Simulation summary

compound; symmetry; method; cell parameter a [Å]; c [Å]; density [g/cm^3]; average nearest-neighbour interatomic distance [Å]; min. F–1NN distance [Å]; longest center-to-vertex distance in the F coordination polyhedron [Å]
NaBrF2; #194; r²SCAN; 3.765; 11.78; 3.235; 2.088; 1.992; 1.992